DFT results

Crystal	Space group	Case	Method	Remark	Result
Y,Ge-codoped polar orthorhombic (Pca2_1) HfO₂ with Y on 12.5% and Ge on 6.25% of the cation sites and compensating vacancies on 3.12% of the O sites	-	zero stress, one Hf₂₆Y₄Ge₂O₆₂ SQS supercell, best unconstrained minimum-energy path found for switching 32 f.u.	r²SCAN+rVV10	not checked against measurements	ferroelectric switching barrier 20.8 meV per formula unit
reaction [Ni(C₃H₄N₂)(H₂O)₅]²⁺ + C₃H₄N₂ ⇌ [Ni(C₃H₄N₂)₂(H₂O)₄]²⁺ + H₂O in aqueous solution	-	ligand, in any protonation state: imidazole	PBE0-D3(BJ)/SMD//B3LYP-D4 with 12 explicit outer waters	the same calculation in ωB97M-V/SMD missed its lab check; the method's mean absolute error on like measurements is 2.2 log units	binding constant expressed as log10 K at 25 °C 4.8
gas-phase oxidative addition Ru(Me-amd)2(CO) + SiH4 → RuH(Me-amd)2(SiH3)(CO)	-	Me-amd: N,N'-dimethylacetamidinate	ωB97X-D3(BJ)	a species has a lower, rearranged form; the bond is only partly broken in the product	ΔrS(298 K, 1 bar) -172.2 J/(mol K); reaction zero-point energy change ΔE_ZPE 15.4 kJ/mol
wurtzite-structure Al₀.₇₅Sc₀.₂₅N containing 4.17 at.% calcium and 4.17 at.% silicon relative to total cations	-	stress-free, Al₃₂Sc₁₂Si₂Ca₂N₄₈ SQS supercell, one configuration	r²SCAN+rVV10	-	CN_eff(Ca) 4.1; mean bond length at Ca sites 2.251 angstrom; CN_eff(N) 3.7; mean bond length at N sites 1.926 angstrom
h-BN	P63/mmc	vacancy of B next to interstitial H, at the measured lattice, charge 0, spin 1, about C2v symmetry, nucleus: N with 1 H at 1.02 Å and 2 B at 1.42 Å, 2.76 Å from the atom with the most spin	HSE	-	a_iso(¹⁴N) 6.66 MHz; ¹⁴N dipolar HFCC A_dip (A∥ = A_iso + 2A_dip) 2.19 MHz; ¹⁴N nuclear quadrupole coupling constant 1.81 MHz; η 0.67; net unpaired spin inside the atomic Voronoi polyhedron 0.058 electrons; PAW-sphere s spin population of the atom 0.006 electrons
monoclinic ZrO2(010) between TiN(001) electrodes	-	Ti atom (bonded to 6 N at 2.09 to 2.15 Å; 4.2 Å into the electrode from the electrode's outer plane) in a stack	r²SCAN ΔSCF	atoms' shifts narrowly missed their lab check; one small model of the interface; the stack has a lower, rebuilt form; the stack's own moments are left out	Ti 2p3/2 core-electron binding energy (CEBE) from the Fermi level, with one-line calibration to experiment 455.12 eV; XPS binding-energy shift of Ti 2p referenced to the average line in the electrode's interior 0.00 eV
fluorinated wurtzite ZnO(10-10) with 11.9 F/nm²	-	reaction Zn* + 2 F* + 2 Sn(acac)2(g) → Zn vacancy + Zn(acac)2(g) + 2 SnF(acac)(g) at a top Zn atom (originally bonded to 4 F and 1 O), 1.34 nm² surface cell	r²SCAN+rVV10	this method missed its lab check on which materials etch; the surface is metastable, as it has a lower form	overall energy of reaction per atom etched 1.20 eV
Mo	Im-3m	(5 4 -1) surface, unreconstructed, vicinal to (110)	r²SCAN+rVV10 on rescaled PBEsol geometries	not checked against measurements	surface energy γ 3.54 J/m²
hydroxylated (0001) surface of α-Al₂O₃ (15.3 bridging OH per nm²) after OH-to-F exchange of 5.1 per nm²	-	removal of one surface atom as AlF3(g), 1.37 nm² surface cell	r²SCAN+rVV10	not checked against measurements; an upper bound	lowest-energy removal cost among the sites examined, any ligands taken off the surface 5.45 eV
SiH(NMe2)3 adsorbed on amorphous InGaZnO4 with 6.9 OH per nm²	-	coverage 0.86 per nm², reacted: split into SiC6H18N3 (on O) and H (on Ga), 1 Si-H bond opened	ωB97M-V//r²SCAN+rVV10	not checked against measurements; one small patch, and a learned potential made the glass; the surface is metastable, as it has a lower form; other products may be lower	ΔE_ads, reactive, from the gas phase (exothermic < 0) -2.36 eV
3R-stacked bilayer WS₂ (AbA BcB)	-	under -4% biaxial strain, stacking listed bottom to top, anions in uppercase	HSE06 on r²SCAN+rVV10 geometries	not checked against measurements	energy separation of the two uppermost valence bands at the K point 41 meV; atom-averaged electrostatic potential of the upper layer minus that of the lower layer -34.9 mV
wurtzite AlN with Mg on 8.33% of the cation sites and Zr on 8.33% of the cation sites	-	(0001) film at +3% biaxial strain, one quasi-random Al40Mg4Zr4N48 cell, single domain	DFT-LDA	not checked against measurements	elastic constant C11 306 GPa; elastic constant C12 114 GPa; elastic constant C13 120 GPa; elastic constant C33 193 GPa; elastic constant C44 118 GPa
gas-phase dissociative ionization e⁻ + NEtMe → C2H5 + NMe⁺ (rearranged) + 2 e⁻	-	parent molecule: ethylmethylaminyl radical	r²SCAN-D4//ωB97X-D3(BJ)	not checked against measurements	thermochemical reaction threshold ΔE(0 K) 10.51 eV
a-SiO₂ (4.1 Si-CH₃/nm²)	-	etch step (*O)3Si(CH3) + HF(g) + H2O(g) → (*O)2SiF(CH3) + *OH + H2O(g) (HF breaking the Si-O back bond, with H2O as the proton's relay), initial d(Si-O) = 1.62, 1.64, 1.67 Å and d(Si-C) = 1.85 Å at the reacting Si, 1.62 Å bond broken, cell area 1.45 nm²	r²SCAN+rVV10	this method missed its lab check on barriers; a better way to the gas may need less; may include the release of crowding strain; one patch of a glass that a learned potential made; one site of one small amorphous model	maximum energy increase from any state to any later state along the reaction path, counting desorption 0.88 eV
gaseous SiEt⁻	-	triplet, anion of: ethylsilicon	ωB97X-D3(BJ)	-	zero-point vibrational energy 1.738 eV; minimum harmonic frequency ω_min 220 cm⁻¹; highest harmonic frequency 3094 cm⁻¹
entrance-channel complex of the gas-phase NiCl₂ + Si₂H₆ → Ni(SiH₃)Cl + SiH₃Cl silylation	-	triplet state	PBE0-D3(BJ)//ωB97X-D3(BJ)	not checked against measurements	H − H(separated reactants) at 298 K -41.2 kJ/mol
Cu	Fm-3m	cleavage through a sheet of Li on Cu sites in the (111) plane, 4.52 Li per nm² or 1 per 4 primitive cells of the plane, neutral cell, cut between atomic planes 2.06 Å apart	PBEsol on rescaled r²SCAN geometries	not checked against measurements	change in the work of rigid separation from the pure host value, per lithium atom -0.21 eV; ideal cleavage strength (rigid separation, estimated at the opening where the r2SCAN stress peaks) 22.0 GPa; relative change in cohesive strength vs. the pure crystal (estimated at the r2SCAN peak-stress separation) -7.4 %
gas-phase reaction BCl2(OMe) → BHCl2 + HCHO	-	-	ωB97M-V//PBE0-D3(BJ)	not checked against measurements	ΔH‡ (298 K), one step 277.7 kJ/mol; Gibbs free energy of activation at 298 K and 1 bar (one step) 279 kJ/mol; Gibbs free energy of activation at 500 K and 1 bar (one step) 280 kJ/mol; Gibbs free energy of activation at 700 K and 1 bar (one step) 280 kJ/mol
Si(111), with one H on each top Si atom	-	etch step (*Si)SiCl3 + HCl(g) → *SiH + SiCl4(g) (HCl breaking the last Si-Si back bond; once the site has reacted with 2 HCl), 1.15 nm² cell	ωB97M-V//r²SCAN+rVV10 with a CCSD(T) cluster correction	r2SCAN+rVV10 missed its lab check on barriers; a higher saddle may lie on the way; other bonds change too	reaction barrier with respect to the adsorbed reactant 1.99 eV; energy of the TS referenced to the separated reactants 1.81 eV; reverse reaction barrier with the products still adsorbed 2.59 eV; highest overall barrier between any state and a later state, with the desorption step counted 1.99 eV
beta-trisilicon tetranitride	-	Hg(Si), lowest-energy configuration for each charge state	HSE	the supercell may bias an open shell's anisotropy; it may have changed its form; not checked against measurements	defect level E(0/-1) − Ev, (001) biaxial strain of +2% 0.837 eV
COH* decomposition to CO* + H* over Mo/N-terminated β-Mo₂N(001)	-	-	harmonic transition-state theory on rev-vdW-DF2	this method missed its lab check on barriers	base-10 logarithm of the forward reaction rate constant in s⁻¹ at 200 °C 5.1; base-10 logarithm of the forward reaction rate constant in s⁻¹ at 300 °C 6.6; base-10 logarithm of the forward reaction rate constant in s⁻¹ at 400 °C 7.6; base-10 logarithm of the per-site reverse rate constant in s⁻¹ at 300 °C and unit coverages -1.5
tetragonal (P42/nmc) ZrO₂:Mg with Mg at a cation-site fraction of 6.25% and compensating V_O at an O-site fraction of 3.12%	-	stress-free, Zr₃₀Mg₂O₆₂ SQS supercell, one configuration	r²SCAN+rVV10	not checked against measurements	bulk modulus K (VRH) 149 GPa; VRH shear modulus 55 GPa
ruthenium monosilicide (RuSi)	Pm-3m, cubic	freestanding 0.57-nm-diameter nanowire oriented along the [100] direction, 6-atom Ru₃Si₃ repeat unit	r²SCAN	-	average relaxation-induced bond strain with respect to the ideal as-cut geometry -3.9 %; maximum wire width measured from nucleus to nucleus 4.2 angstrom
HfZrO4	Pc	La on Hf's site, polar orthorhombic phase, Hf and Zr in alternate (001) planes, charge +2, spin 3/2, about C1 symmetry, nucleus: O with 2 Zr at 2.09 to 2.12 Å, 1 O at 2.25 Å and 1 La at 2.43 Å, 4.38 Å from the atom with the most spin	PBEsol on HSE06 geometries	a lower, rearranged state exists; the defect's images may have set the spin's place	isotropic part of the ¹⁷O hyperfine tensor -12.1 MHz; anisotropic ¹⁷O hyperfine coupling constant b (A∥ = a + 2b) -19.1 MHz; oxygen-17 quadrupole coupling constant (QCC) -5.77 MHz; net unpaired spin inside the atomic Voronoi polyhedron 0.380 electrons
gas-phase reaction CuO → Cu + O	-	-	rev-vdW-DF2//PBE0-D3(BJ)	not checked against measurements	reaction enthalpy at 298 K 335.8 kJ/mol
aqueous conversion of [Fe(C6H4NO2)(H2O)4]²⁺ (octahedral, sextet, ligand bound by 1 carboxyl O and 1 ring N) to [Fe(C6H5NO2)(OH)(H2O)4]²⁺ (octahedral, sextet, ligand bound by 1 carboxyl O, protonated at ring N)	-	balanced by liquid water; ligand, in any protonation state: picolinate	PBE0-D3(BJ)/SMD//B3LYP-D4 with no outer waters	not checked against measurements	ΔG⦵ at 25 °C 8.4 kJ/mol
Pb2ZrTiO6	R3m	interstitial Na	HSE	a lower state may be missing; the host's gap is unsure; this method missed its lab check	trap level Et − Ev (+/0) 3.09 eV; trap depth Ec − Et (+/0) 0.83 eV
gas-phase dissociation RhCp(py)⁺ (rearranged) → RhCp⁺ + pyridine	-	py: pyridine	ωB97M-V//ωB97X-D3(BJ)	not checked against measurements	D(0 K) 2.23 eV
AlF₃ adsorbed on the Ru(0001) surface	-	-	rev-vdW-DF2	this method missed its lab check on binding energies	adsorption free energy in the harmonic approximation at 200 °C and 10 Pa -0.32 eV; adsorption free energy in the harmonic approximation at 300 °C and 10 Pa -0.07 eV; adsorption free energy in the harmonic approximation at 400 °C and 10 Pa 0.17 eV
gaseous FeCl2(CO)2⁻	-	quartet, anion of: dicarbonyldichloroiron	r²SCAN-D4//ωB97X-D3(BJ)	-	electronic energy difference E(doublet) − E(quartet) 0.04 eV
rs-Al₀.₇₅Sc₀.₂₅N with 50 cation% Ga	-	stress-free, Ga₂₄Sc₁₂Al₁₂N₄₈ SQS supercell, one configuration	HSE06 on r²SCAN+rVV10 geometries	this method missed its lab check	theoretical band gap Eg (counting any defect levels) 3.36 eV
ε-cobalt monosilicide	-	Ta(Co)	RPBE	not checked against measurements	relaxation volume 13.9 Å³; on-site magnetic moment of the solute 0.0 μ_B; total magnetization change on defect formation 0.0 μ_B; slope of the defect formation energy versus biaxial strain in the (001) plane (tensile positive) -218 meV/%; slope of defect formation energy vs. axial tensile strain, uniaxial stress in the [100] direction -78 meV/%